DFT results

Compound; Symmetry; Case; Theory; Remark; Result
ordered In₁.₅Al₀.₅O₃; Ia3̄; -; the study of doping limits (r2SCAN+rVV10, against HSE06's band edges); -; "p-type doping limit above the valence-band top 0.73 eV; n-type doping limit below the conduction-band bottom -0.85 eV"
Ta₂CoB₂(201) surface; P4/mbm; -; r²SCAN; on (201), O next to Ta, H to B and Ta; "barrier to splitting adsorbed H2O in r2SCAN 0.45 eV; transition-state energy for splitting H2O in r2SCAN -0.636 eV; energy of H2O's fragments side by side in r2SCAN -2.10 eV"
Li₂CaGeSe₄; I4̄2m; -; HSE06+D3; -; theoretical band gap 2.03 eV
Dy₃Sb₂Te(010) surface; Immm; -; r²SCAN; on (010), N next to Dy, H to Dy and Sb; "barrier to splitting adsorbed NH3 in r2SCAN 1.80 eV; barrier to splitting gaseous NH3 in r2SCAN 0.69 eV; transition-state energy for splitting NH3 in r2SCAN 0.694 eV"
BaSn₃O₄; P6̄2c; Clᵢ; r2SCAN, against HSE06's band edges; -; "defect's acceptor level, above the valence-band top 1.16 eV; defect's deepest level, from the nearer band edge 1.16 eV"
Ti2WB2; P4/mbm; (211) surface; r²SCAN; -; work function 4.07 eV
Hf6ON; R-3; -; r2SCAN+rVV10; -; "density 13.38 g/cm³; energy above competing phases 0 meV/atom; cohesive energy 7.27 eV/atom; states at Fermi level 0.36 per eV per atom"
Ta4In; R-3m; -; r²SCAN; -; bulk modulus 181 GPa